Calculated properties

a parallel bilayer of SnSe2 sliding from AbC AbC to AbC BcA stacking, sites lettered from the bottom, anions in capitals by LDA (remark: not checked against measurements; the LDA lacks long-range dispersion) -> interlayer binding energy (in AbC AbC stacking) 13.83 meV/Å²
single-layer WSe2 stacked on polar single-layer In2S3 with the α-In2Se3 structure, (2×2)/(√3×√3)R30° supercell, polar layer strained to match, polarization pointing away from WSe2 on its octahedral side by r2SCAN+rVV10 (remark: not checked against measurements; rough, as the gap is nearly or fully closed) -> interlayer binding energy per unit area 15.58 meV/Å², interlayer spacing d (between the facing atomic planes) 3.420 Å, charge transfer in electrons from the polar layer to WSe2 -6.42 ×10¹² cm⁻²